{"formula": "wurtzite CoO(0001) with 5.7 bridging OH per nm² (a model of cobalt's native oxide) versus amorphous SiO2 with 4.1 OH per nm²", "case": "initial uptake of tricarbonyl(trimethylenemethane)ruthenium after the inhibitor acetylacetone (enol) (100 Pa; a layer with a one-molecule gap in each cell wherever it stays), precursor at 10 Pa", "xc": "transition-state theory on r2SCAN+rVV10 (no better than guessing on published processes)", "remark": "this method missed its lab check on sticking probabilities; first steps on ideal surfaces, not a film's selectivity; one patch of a glass that a learned potential made; the reference surface relaxed to a lower form; the slab has a lower form; this approach missed its lab check on selectivity; uptake on oxidised Co may be too high", "log10 of the uptake rate on oxidised Co over that on SiO2 (150 °C)": -2.3}